compound; symmetry; theory; calculated band gap [eV]
Sn2SiGeTe6; P31m; HSE06; 0.0